Relaxed structures from a DFT study of interstitial H near the interface of Al2O3 on In-terminated InAs(001)

They can include metastable forms and reference structures, such as a clean host or a free molecule. Learned potentials proposed many of the starting structures, and made any amorphous part.

A periodic cell (Al62As40H2In48O104), relaxed in r2SCAN:
256
Lattice="12.2171 0 0 0 12.2171 0 -0.1269 -0.2775 28.9809" pbc="T T T"
O 0.941 7.493 0.006
In 3.173 5.417 0.124
In 2.765 0.164 0.203
In 9.011 6.229 0.636
In 11.927 8.976 0.691
In 6.006 3.191 0.813
In 9.19 11.637 0.815
As 1.356 4.12 1.55
As 4.517 7.277 1.549
As 1.509 10.611 1.738
As 10.694 1.284 1.886
As 4.468 1.38 1.877
As 7.282 10.308 1.911
As 7.677 4.583 2.184
As 10.572 7.459 2.296
In 3.092 8.966 3.1
In 2.909 2.905 3.349
In 0.099 5.802 3.262
In 0.042 12.047 3.43
In 6.055 12.023 3.39
In 9.22 2.866 3.456
In 5.962 6.068 3.46
In 8.954 9.121 3.53
As 1.582 7.451 4.753
As 7.58 1.369 4.9
As 4.455 4.432 4.896
As 10.757 4.404 4.927
As 4.48 10.473 4.851
As 10.673 10.55 4.95
As 1.501 1.377 4.969
As 7.517 7.507 5.028
In 0.005 8.927 6.335
In 6.04 2.913 6.39
In 9.132 5.926 6.378
In 3.001 5.989 6.436
In 3.022 12.011 6.41
In 9.12 12.074 6.44
In 12.185 2.874 6.493
In 6.009 9.053 6.479
As 4.552 1.345 7.936
As 7.593 4.419 7.924
As 10.661 7.446 7.918
As 1.475 10.493 7.914
As 10.624 1.372 7.993
As 1.487 4.438 7.981
As 4.551 7.473 7.996
As 7.581 10.563 7.99
In 3.022 2.879 9.449
In 9.125 8.98 9.44
In 12.16 12.014 9.432
In 9.091 2.913 9.479
In 6.094 5.928 9.488
In 12.128 5.912 9.497
In 3.053 9.056 9.451
In 6.08 12.099 9.527
As 1.529 7.474 10.883
As 1.451 1.356 10.962
As 4.564 4.365 10.998
As 7.62 7.458 11.019
As 10.655 10.505 10.978
As 4.526 10.584 11.046
As 7.599 1.427 11.066
As 10.615 4.368 11.075
In 3.004 5.943 12.409
In 0.089 9.02 12.403
In 2.972 -0.081 12.543
In 6.052 8.982 12.51
In 9.163 12.073 12.491
In 12.143 2.789 12.568
In 6.051 2.902 12.63
In 9.153 5.97 12.592
As 10.914 7.442 13.899
As 1.494 4.405 13.969
As 4.409 7.497 13.963
As 7.556 10.609 13.951
As 1.432 10.608 14.052
As 10.733 1.191 14.202
As 4.461 1.388 14.177
As 7.521 4.51 14.17
In 9.321 9.111 15.114
In 8.841 2.568 15.322
In 3.211 3.256 15.538
In 0.087 5.912 15.55
In 5.797 5.947 15.609
H 8.31 7.697 15.625
In 2.957 9.153 15.571
In 5.902 11.896 15.599
O 7.248 1.323 15.934
In 12.077 11.724 15.887
O 11.095 9.896 16.244
O 4.753 10.1 16.195
O 4.062 4.977 16.497
O 11.071 4.98 16.817
O 6.468 7.499 16.882
O 1.473 6.732 16.999
Al 5.253 8.711 17.185
O 3.86 7.67 17.258
O 8.602 9.666 17.341
O 1.41 0.053 17.359
O 8.983 2.629 17.383
O 2.394 2.656 17.375
O 9.863 7.589 17.521
Al 8.07 7.912 17.535
Al 3.106 6.072 17.553
O 1.862 9.629 17.568
Al 7.261 1.362 17.696
O 11.495 1.569 17.749
O 8.24 5.296 17.698
Al 9.918 5.839 17.716
O 5.929 0.145 17.813
Al 10.671 9.186 17.803
Al 0.977 1.66 17.968
Al 1.362 8.075 18.162
O 8.629 0.429 18.397
Al 8.242 3.762 18.511
O 5.926 9.602 18.509
Al 8.782 10.938 18.528
Al 1.953 11.093 18.55
O 6.718 2.807 18.65
Al 9.99 1.7 18.672
O 10.537 10.706 18.785
O 11.993 8.473 18.852
Al 5.254 11.182 18.86
Al 2.916 3.206 19
O 2.646 4.952 18.978
O 7.628 7.625 19.298
O 3.557 11.155 19.292
O 5.528 5.161 19.382
O 10.009 5.837 19.471
O 2.377 7.436 19.451
O 1.567 2.189 19.611
O 9.191 2.993 19.813
Al 6.344 6.531 19.931
O 8.147 10.217 19.938
Al 5.798 3.56 19.983
O 0.831 11.54 19.97
O 4.211 2.714 20.12
Al 6.684 9.167 20.139
Al 11.228 11.524 20.176
O 10.619 0.944 20.287
O 0.241 6.225 20.359
O 5.286 7.909 20.386
O 11.511 3.442 20.511
Al 1.977 5.781 20.461
Al 11.64 7.877 20.494
Al 11.132 5.102 20.592
Al 3.562 7.976 20.623
O 5.736 10.852 20.615
Al 9.02 6.676 20.752
O 9.906 8.205 20.874
Al 0.803 2.845 21.051
Al 10.049 2.392 21.341
O 7.431 6.104 21.269
Al 4.05 10.901 21.295
O 2.989 9.455 21.379
Al 8.97 9.772 21.442
Al 1.463 0.004 21.539
O 3.192 0.258 21.543
O 6.718 3.591 21.488
O 5.857 1.086 21.626
O 1.75 4.253 21.563
O 3.169 6.559 21.599
O 10.618 10.591 21.568
Al 4.203 1.75 21.721
O 7.423 8.753 21.829
O 10.091 5.666 21.869
O 0.221 8.388 21.926
O 0.734 1.471 22.142
O 8.715 1.636 22.3
Al 6.456 11.696 22.296
O 8.184 11.117 22.404
Al 7.035 2.164 22.513
O 0.894 10.959 22.581
Al 7.093 5.095 22.695
Al 1.675 9.288 22.701
O 10.86 3.012 22.928
O 4.961 10.927 22.898
O 5.307 5.16 23.041
O 3.935 2.754 23.076
Al 4.033 6.356 23.113
Al 11.442 10.824 23.159
O 0.044 5.544 23.269
Al 6.731 8.106 23.301
Al 8.934 0.199 23.429
O 8.553 4.406 23.433
Al 1.47 4.57 23.351
O 10.797 0.258 23.477
Al 10.391 4.914 23.536
Al 12.086 7.362 23.496
O 4.953 7.809 23.574
O 7.018 0.557 23.736
Al 11.953 1.763 23.692
O 1.541 7.869 23.818
O 7.297 6.594 24.003
O 2.73 9.885 24.022
O 6.567 2.997 24.078
Al 4.902 3.756 24.101
O 2.839 5.428 24.111
O 0.939 3.179 24.261
O 10.549 6.836 24.282
O 11.503 9.489 24.282
Al 3.982 10.999 24.374
O 6.753 9.231 24.649
O 3.758 0.383 24.843
Al 8.271 3.697 25.029
O 8.879 11.533 25.031
O 0.4 1.024 25.315
Al 6.653 1.267 25.323
O 10.013 4.243 25.349
Al 2.136 8.745 25.316
Al 5.071 8.378 25.379
Al 7.463 10.549 25.497
O 4.667 4.631 25.702
O 3.485 7.577 25.743
O 8.239 2.047 25.795
Al 3.321 5.784 25.832
Al 7.28 6.442 25.804
O 4.546 10.031 25.782
Al 1.175 2.56 25.896
Al 10.371 6.918 25.996
Al 11.889 9.453 26.047
O 5.383 2.179 26.158
O 7.233 4.681 26.153
O 0.782 7.938 26.189
O 1.31 10.332 26.183
O 6.419 11.847 26.171
Al 3.836 1.324 26.265
O 8.72 7.108 26.492
Al 0.56 11.916 26.503
O 2.706 2.531 26.584
O 5.984 7.396 26.568
O 11.209 11.101 26.598
Al 9.52 11.383 26.697
Al 10.836 4.136 26.898
O 11.453 5.815 26.913
O 10.687 8.44 26.876
O 8.361 10.004 26.922
Al 5.81 3.772 26.956
O 0.129 3.263 27.093
Al 5.091 11.06 27.125
O 2.221 5.615 27.179
Al 0.755 6.65 27.379
O 3.93 0.084 27.556
Al 8.568 2.019 27.576
Al 9.094 8.611 27.733
O 8.987 0.322 27.908
O 10.018 2.926 27.945
O 0.929 0.51 28.053
O 7.043 2.721 28.084
H 9.426 5.181 28.179
O 4.865 4.206 28.436
O 5.356 10.03 28.434
In 5.981 8.154 28.732
In 11.933 2.139 28.874
O 8.012 7.757 28.901
O 10.048 9.707 28.954

A periodic cell (Al124As80H5In96O208, charge +1), relaxed in HSE06:
513
Lattice="12.2171 12.2171 0 -12.2171 12.2171 0 -0.1269 -0.2775 28.9809" pbc="T T T"
In 3.254 5.502 0.07
In 2.708 12.393 0.22
In -9.578 12.393 0.335
In -0.298 21.222 0.445
In -5.933 8.787 0.51
In -3.281 6.168 0.615
In -6.138 15.28 0.599
In -3.271 18.402 0.571
In 6.378 8.779 0.672
In -0.301 8.976 0.698
In -2.91 11.751 0.653
In 9.333 11.731 0.779
In 6.057 15.388 0.796
As 1.395 4.22 1.51
As 1.399 16.389 1.474
As 4.447 19.517 1.633
As 4.446 7.37 1.675
As 1.478 10.612 1.772
As 1.422 22.779 1.77
As -1.493 13.557 1.887
As 4.439 13.628 1.856
As 10.758 13.589 1.898
As -7.854 13.726 1.855
As -4.81 10.613 1.996
As -4.694 16.837 2.099
As -1.573 19.657 2.096
As -4.611 4.605 2.24
As -1.685 7.426 2.236
As 7.522 10.557 2.205
In 2.989 9.005 3.236
In 0.085 18.013 3.235
In 3.006 21.17 3.189
In 0.06 5.823 3.274
In -3.092 15.153 3.327
In 2.889 15.18 3.324
In 2.856 3.004 3.375
In 0.024 12.082 3.434
In -6.332 12.181 3.413
In 5.92 6.069 3.509
In -3.241 9.081 3.517
In 5.922 12.138 3.505
In 9.189 15.121 3.464
In 5.886 18.298 3.522
In 0.036 24.28 3.457
In -3.07 21.214 3.58
As 1.5 7.459 4.81
As -7.773 10.502 4.842
As 1.511 19.651 4.791
As -1.486 4.42 4.936
As 4.41 4.47 4.944
As 4.449 10.49 4.908
As -1.594 10.59 4.921
As -4.67 13.643 4.855
As 1.491 13.633 4.942
As 7.567 13.626 4.932
As -1.517 16.623 4.855
As 4.41 16.652 4.932
As -4.741 7.547 5.015
As 7.525 7.52 5.012
As -10.739 13.637 4.969
As -1.528 22.792 4.992
In -3.121 5.96 6.375
In -0.073 8.971 6.358
In -9.222 12.048 6.419
In -3.155 12.112 6.415
In 2.979 12.064 6.436
In -6.201 15.148 6.399
In -0.08 15.116 6.447
In 6.015 15.161 6.428
In -3.093 18.139 6.373
In -0.007 21.156 6.394
In -0.068 2.888 6.513
In 2.951 6.017 6.486
In -6.233 9.093 6.488
In 6.025 9.063 6.496
In 9.084 12.077 6.465
In 2.954 18.21 6.47
As -1.611 7.475 7.923
As 1.424 10.532 7.905
As -7.691 13.584 7.936
As 4.521 13.589 7.949
As -4.647 16.654 7.915
As 7.566 16.676 7.932
As -1.587 19.664 7.922
As 1.47 22.734 7.926
As 1.44 4.454 7.998
As 4.528 7.503 7.995
As -4.668 10.6 7.978
As 7.554 10.578 8.012
As -1.634 13.619 7.955
As 10.591 13.6 7.999
As 1.433 16.648 7.97
As 4.521 19.714 7.981
In -3.14 9.011 9.449
In 3.006 9.086 9.439
In -0.105 12.058 9.429
In -3.12 21.194 9.45
In -0.082 24.242 9.442
In -0.145 5.935 9.5
In -9.181 9.067 9.466
In -6.171 12.118 9.533
In 6.033 12.116 9.54
In -9.23 15.109 9.454
In -3.153 15.147 9.477
In 2.977 15.115 9.461
In 9.055 15.15 9.486
In -6.157 18.149 9.485
In -0.122 18.123 9.498
In 6.053 18.176 9.501
As 1.47 7.507 10.859
As 1.513 19.669 10.861
As -4.637 7.488 11.021
As -1.608 10.546 10.963
As -7.71 10.598 11.043
As 4.466 10.611 11.036
As -10.79 13.582 10.962
As 1.407 13.598 10.969
As -7.688 16.591 10.991
As 4.525 16.6 10.995
As -4.628 19.669 11.006
As -1.585 22.718 10.964
As -1.648 4.392 11.075
As -4.652 13.667 11.05
As 7.556 13.662 11.057
As -1.637 16.599 11.076
In 2.942 5.957 12.367
In 0.029 9.047 12.39
In 2.969 18.162 12.432
In 0.045 21.184 12.368
In -6.183 9.018 12.53
In 6.003 8.986 12.458
In -3.094 12.104 12.494
In 9.116 12.065 12.46
In -9.249 12.162 12.544
In -0.114 2.797 12.55
In -3.115 5.992 12.6
In 2.93 12.169 12.56
In -0.109 15.034 12.586
In -6.199 15.127 12.631
In 6.012 15.141 12.633
In -3.106 18.189 12.605
As 1.439 4.426 13.931
As -1.37 7.487 13.891
As 4.341 7.526 13.892
As 7.513 10.586 13.897
As -1.356 19.666 13.909
As 1.376 10.627 14.04
As -4.712 10.674 13.959
As 1.442 16.648 14.003
As 4.401 19.718 13.952
As 1.449 22.752 13.96
As -1.529 13.439 14.202
As 10.681 13.404 14.157
As -7.758 13.601 14.193
As 4.434 13.629 14.179
As -4.745 16.735 14.175
As 7.477 16.747 14.179
In -2.963 9.156 15.115
In -2.959 21.342 15.142
In -3.443 14.783 15.35
In 8.799 14.784 15.309
In 3.162 3.268 15.488
In 0.023 5.929 15.511
In 5.705 5.985 15.54
In 2.918 9.17 15.536
H -4.023 7.774 15.603
In -9.262 9.137 15.56
In 5.892 11.881 15.57
In 3.18 15.499 15.558
In 0.03 18.154 15.599
In 5.764 18.206 15.642
In -6.347 11.894 15.707
H -3.829 19.843 15.677
In -0.174 23.848 15.691
In -0.182 11.751 15.883
O 7.222 13.52 15.9
O -5.007 13.547 15.994
O -7.456 10.067 16.139
O 4.712 10.108 16.134
O -1.168 22.075 16.236
O -1.198 9.953 16.251
O 4.004 4.991 16.438
O 4.028 17.227 16.504
O -1.281 5.034 16.708
O 6.429 7.538 16.753
O 1.409 6.723 16.961
O -5.81 7.519 16.957
O -1.165 17.355 16.961
O 1.444 18.952 17.011
O 3.809 7.667 17.145
Al 5.203 8.715 17.119
Al -7.021 8.752 17.245
O 8.354 9.764 17.189
O -11.025 12.293 17.188
O 3.794 19.927 17.236
O 2.349 2.64 17.302
O -3.694 9.726 17.353
O 1.375 12.254 17.354
O 2.393 14.845 17.385
O 8.889 14.834 17.362
O -3.211 14.857 17.39
Al 3.049 6.079 17.513
O -2.435 7.631 17.479
Al 7.991 8.005 17.497
O 1.747 21.845 17.475
Al -4.209 7.999 17.563
O 1.835 9.618 17.552
Al 3.068 18.307 17.583
O -0.789 1.752 17.747
O -4.043 5.292 17.736
Al -2.385 5.873 17.678
Al 7.248 13.567 17.666
O -0.713 13.796 17.738
O -2.424 19.928 17.664
Al -1.601 9.208 17.798
O 5.917 12.338 17.773
Al -4.947 13.565 17.756
O -3.975 17.529 17.801
Al -1.418 21.384 17.837
Al 0.898 1.687 17.881
O -6.211 12.305 17.907
Al -2.35 18.167 17.857
Al 0.977 13.858 17.989
Al 1.313 8.064 18.123
Al 1.386 20.296 18.174
Al 8.734 10.912 18.443
Al -10.35 11.159 18.36
O 8.611 12.631 18.371
O -3.554 12.668 18.432
O 5.788 9.573 18.496
Al 1.929 11.076 18.537
Al -3.943 15.971 18.536
Al 8.181 15.964 18.506
O -6.403 9.653 18.58
Al -3.508 10.957 18.577
O 6.675 14.988 18.646
O 10.492 10.678 18.724
Al -2.201 13.924 18.685
Al 9.943 13.934 18.651
O -5.459 15.02 18.684
O -0.268 8.468 18.816
O -1.753 10.676 18.83
Al 5.219 11.182 18.829
Al 2.901 3.164 18.926
O 2.617 4.915 18.918
O -8.771 11.442 18.881
O -0.184 20.665 18.941
Al -7.093 11.237 18.973
Al 2.907 15.402 19.004
O 2.609 17.136 18.975
O 7.497 7.67 19.2
O -4.575 7.661 19.314
O 3.528 11.179 19.277
O -2.198 5.893 19.424
O 2.384 7.396 19.356
O -6.706 17.365 19.38
O 5.521 17.352 19.352
O 2.397 19.608 19.43
O 1.552 2.157 19.538
O 1.573 14.383 19.634
O -2.22 18.081 19.614
O -3.065 2.996 19.794
Al -5.859 6.517 19.847
O -11.424 11.569 19.837
O -2.958 15.233 19.824
Al 6.368 6.506 19.896
O 8.14 10.15 19.861
O -4.179 10.252 19.981
O 0.809 11.509 19.96
O -8.004 14.868 20.015
Al -6.439 15.763 19.967
Al 5.778 15.763 19.975
Al 6.649 9.124 20.073
Al 11.204 11.526 20.1
O 4.199 14.911 20.12
Al -5.64 9.199 20.213
Al -1.012 11.502 20.186
O 10.585 13.152 20.246
O 0.217 6.228 20.306
O -6.937 7.853 20.295
O -1.557 13.155 20.29
Al 1.941 5.76 20.389
O 5.27 7.858 20.398
O 0.226 18.387 20.433
O -0.741 3.437 20.453
Al -1.109 5.101 20.537
Al -0.622 7.864 20.46
Al 1.961 17.953 20.467
Al 3.55 7.946 20.552
O 5.732 10.851 20.577
O -0.659 15.605 20.562
Al -1.081 17.243 20.622
Al -0.547 20.051 20.598
Al 3.586 20.141 20.628
Al -3.223 6.7 20.691
O -6.678 10.814 20.74
O -2.346 8.221 20.871
Al 0.775 2.826 20.96
Al -3.118 18.777 21.009
O -2.29 20.327 21.038
Al 0.856 15.036 21.109
O -4.785 6.075 21.185
Al -2.174 2.385 21.296
O 2.978 9.429 21.314
O -9.205 9.454 21.265
Al 4.047 10.875 21.26
O -4.769 18.275 21.259
Al 8.951 9.716 21.377
Al -10.692 12.217 21.373
Al -2.116 14.594 21.362
O 1.662 4.263 21.481
O 3.113 6.551 21.535
Al -3.298 9.769 21.45
O 10.6 10.547 21.462
Al 1.461 12.177 21.52
O 3.189 12.441 21.549
O -5.615 15.812 21.511
O 6.696 15.787 21.479
O -1.623 10.577 21.579
O -8.94 12.36 21.572
O 5.845 13.278 21.63
Al -7.995 13.928 21.624
O 1.782 16.446 21.616
O 3.156 18.701 21.55
O -6.309 13.379 21.716
Al 4.193 13.942 21.705
O -2.156 5.651 21.817
O 7.41 8.718 21.767
O 0.197 8.371 21.88
O -4.85 8.8 21.918
Al -8.123 10.741 21.878
O 0.767 1.444 22.043
O -2.107 17.634 22.012
O 0.328 20.541 21.989
Al 6.465 11.654 22.24
O 0.777 13.644 22.17
O 8.2 11.077 22.335
Al -5.618 11.86 22.308
O -3.441 13.841 22.274
O 8.716 13.841 22.272
O -3.987 11.163 22.39
O 0.835 23.201 22.404
Al 7.037 14.356 22.47
Al 1.691 21.63 22.524
Al -5.11 5.142 22.639
Al 1.667 9.25 22.633
O 0.885 10.92 22.565
Al -5.088 14.548 22.712
Al -5.229 17.262 22.679
O -1.334 2.98 22.871
O 4.97 10.893 22.861
O -8.579 14.974 22.854
O 5.213 5.143 23.029
Al 3.967 6.369 23.047
O -1.233 15.24 23.019
O 5.351 17.341 23.04
Al 4.113 18.587 23.005
Al -0.799 23.022 23.035
O -7.36 7.907 23.134
Al -0.78 10.77 23.147
O 3.891 14.955 23.053
Al 6.746 8.029 23.225
O -6.887 11.008 23.161
Al 1.398 4.535 23.258
O -0.006 5.54 23.264
O -3.705 4.379 23.404
Al -5.659 8.158 23.368
Al -3.241 12.427 23.442
Al 8.948 12.381 23.358
O 10.813 12.455 23.396
Al 1.704 16.785 23.433
Al -1.843 4.926 23.484
Al -0.181 7.389 23.495
O 4.969 7.762 23.505
O -1.376 12.439 23.535
O -4.147 16.104 23.485
O 0.319 17.842 23.461
Al -0.228 1.719 23.588
O -9.256 10.46 23.611
Al -1.428 17.186 23.638
O 1.536 7.839 23.745
O 7.065 12.677 23.696
Al -0.176 13.932 23.719
O -5.021 12.877 23.824
Al 0.124 19.699 23.806
O 1.801 20.508 23.842
O -4.964 6.622 23.922
Al -7.618 15.932 23.917
O -4.819 18.716 23.879
O 2.763 5.403 24.012
O 2.737 9.847 23.961
O 6.521 15.059 24.081
Al 4.907 15.937 24.051
O 0.956 3.133 24.221
O -0.7 9.362 24.212
O -6.202 14.953 24.223
O 3.019 17.787 24.159
O -0.746 21.711 24.182
O -1.731 6.786 24.268
Al 4.013 10.913 24.34
O 1.114 15.377 24.311
O -1.587 18.978 24.254
Al -7.997 11.343 24.438
O 6.812 9.158 24.561
Al -3.928 3.616 24.973
O -5.678 9.094 24.953
O -3.324 11.346 24.956
O 8.966 11.462 24.96
O 3.859 12.473 24.963
O -7.784 12.902 25.096
Al 2.586 21.461 25.117
O 0.498 0.937 25.229
Al 2.117 8.704 25.241
Al 6.658 13.445 25.248
Al -3.886 15.875 25.183
O -2.201 4.191 25.279
Al 5.078 8.251 25.314
Al 7.525 10.505 25.333
O 0.504 13.18 25.307
Al -5.823 13.531 25.335
O -2.184 16.486 25.288
Al -4.767 10.478 25.54
O 4.417 4.527 25.586
Al 3.184 5.792 25.737
Al -5.039 6.31 25.687
O 3.44 7.539 25.656
O 4.647 16.61 25.685
Al -4.841 18.66 25.71
O 0.391 19.866 25.697
Al 1.231 2.474 25.828
O 4.571 9.909 25.75
O -8.044 10.204 25.782
O 8.266 14.196 25.751
O 3.47 20.075 25.827
O -4.12 14.286 25.945
Al 1.29 14.701 25.921
Al 3.773 18.219 25.854
Al -0.305 21.613 25.899
Al -1.981 6.836 25.973
Al -0.326 9.317 25.985
Al -1.654 19.17 25.985
O 1.342 22.481 26.027
O 0.742 7.826 26.082
Al -7.097 8.504 26.096
O 1.351 10.203 26.147
O 6.477 11.766 26.055
O 7.249 16.783 26.079
O -5.803 11.747 26.225
O -5.011 16.897 26.16
O -6.642 6.79 26.265
O 5.963 7.181 26.321
O 5.46 14.229 26.292
Al -11.641 11.869 26.45
Al 3.913 13.411 26.387
O -3.382 19.309 26.426
O -3.654 7.07 26.453
O -0.925 10.959 26.457
Al 0.618 11.806 26.451
O -0.96 23.259 26.538
Al -2.596 11.23 26.56
Al 9.558 11.318 26.642
Al -8.179 13.602 26.656
O -9.523 14.585 26.662
Al -1.347 4.06 26.793
O -1.596 8.356 26.826
O -6.642 14.454 26.788
O 2.71 14.502 26.807
Al -6.598 16.242 26.751
O -0.851 5.762 26.915
O -3.828 9.975 26.945
O 8.342 9.97 26.851
Al 5.836 15.895 26.917
Al -1.323 16.323 26.851
O -1.494 20.711 26.912
O 0.166 3.203 26.998
Al 5.161 11.006 26.97
O 0.172 15.422 27.043
O -0.702 17.972 26.973
Al -7.134 10.99 27.118
O 2.445 17.942 27.068
Al 0.889 18.875 27.104
O 2.178 5.604 27.158
Al 0.678 6.613 27.342
Al 8.607 14.2 27.52
Al -3.551 14.051 27.642
Al -3.158 8.562 27.744
O -6.716 9.379 27.681
O 4 12.094 27.652
Al -3.142 20.775 27.659
H 6.94 10.06 27.83
O -8.214 12.18 27.777
O -2.827 12.445 27.752
O 9.035 12.495 27.847
O -2.148 2.887 27.878
O -2.173 15.138 27.863
O 0.884 12.597 28.044
O -11.303 12.657 28.024
O 7.13 14.917 28.112
H -2.899 17.352 28.112
H -2.933 5.107 28.162
O 6.013 10.026 28.161
O 4.925 16.375 28.418
O -7.238 16.549 28.382
O 0.968 19.809 28.529
In -0.237 2.168 28.822
In -0.292 14.307 28.802
O 0.776 7.257 28.913
O -4.245 7.723 28.912
O -4.697 13.967 28.901
O -4.227 19.966 28.854
O -2.23 21.965 28.904
O -2.173 9.665 28.953
In 3.129 17.329 28.972
